Computed values

Compound	Space group	Functional	Result
(10-1)-oriented monoclinic Sc2NiAs surface	P21/m	r²SCAN+rVV10	vacuum work function 3.12 eV
hexagonal Nb3Se4	P63/m	DFT-r2SCAN	spin polarization of the current (negative for minority spin) 0.00 %; minimum plasma frequency over all directions 0.54 eV; ωp (maximum over directions) 2.80 eV; ρλ product 47.0 10⁻¹⁶ Ω m²; ρλ along the best axis 17.5 10⁻¹⁶ Ω m²; resistivity times electron mean free path along the axis where the product is largest 296.2 10⁻¹⁶ Ω m²
(101)-oriented monoclinic ScV3O9 surface	P21/m	DFT-r2SCAN	specific surface energy 0.48 J/m²
ZnInAlO4	Cmcm	DFT-r2SCAN	calculated EP at the smallest direct gap 0.00 eV